Calculated properties

hybrid DFT (HSE06) predicts that MoSb<sub>2</sub>O<sub>6</sub> (Fmm2) has a theoretical electronic band gap of 3.18 eV. hybrid DFT (HSE06) predicts that zinc chromate(VI) (Cmcm) has a theoretical electronic band gap of 3.34 eV. r2SCAN+rVV10 predicts that RbTaOCl<sub>4</sub> (P4) has a theoretical electronic band gap of 3.35 eV. r2SCAN+rVV10 gives Hg<sub>3</sub>Po<sub>2</sub>Cl<sub>2</sub> (I2<sub>1</sub>3) a theoretical electronic band gap of 1.85 eV.